[GGA-PBEsol] Tl3Zn (space group Imm2) (remark: doubtful: the cell and its end members may not have kept one structure): energy of mixing from Tl and Zn in the P63/mmc structure = 122.2 meV/atom